N12 run on Ti9AlGa5 (Cm) finished: net moment = 0.00 μB/atom
DFT-HSE06 run on ZrTi₂Se₆, neutral Se monovacancy (VSe) (next to 1 Ti and 2 Zr) in a sheet, supercell size: 27 atoms finished: ionization energy = 4.98 eV
DFT-PBEsol run on LiInSi₂O₆ (C2/c, no. 15), Sb replacing Si (SbSi), 1 in every 8 substituted finished: calculated widest gap near the Fermi level = 1.457 eV, calculated gap between filled and empty levels = 0.436 eV
DFT-HSE06 run on BaCa₄Mg (P4/mmm, no. 123), Pb replacing Mg (PbMg), 1 in every 4 substituted (remark: doubtful: it includes the strain energy of another functional's geometry) finished: substitution energy = -1.46 eV